Ga2O3 in the amorphous phase, Ga atom (bonded to 5 O; 3.68 Å from the defect) at an O vacancy (charge 0; the missing O was bonded to 4 Ga; nearest metals Ga at 1.4 Å, Ga at 2.0 Å, Ga at 2.1 Å, Ga at 2.2 Å and Ga at 3.4 Å) / r²SCAN (remark: such values missed their lab check; a learned potential made the glass) / C_Q(⁷¹Ga): -13.0 MHz / electric-field-gradient (EFG) asymmetry η: 0.77
InGaZnO4 in the amorphous phase, Ga atom (bonded to 4 O; 2.86 Å from the defect) at interstitial H (charge +1; as a hydroxyl; nearest metals Ga at 2.4 Å, In at 2.6 Å, Ga at 2.8 Å, Ga at 2.9 Å and Zn at 3.0 Å) / r²SCAN (remark: such values missed their lab check; a learned potential made the glass; includes a lasting rearrangement of the glass) / C_Q(⁷¹Ga): 24.4 MHz / electric-field-gradient (EFG) asymmetry η: 0.02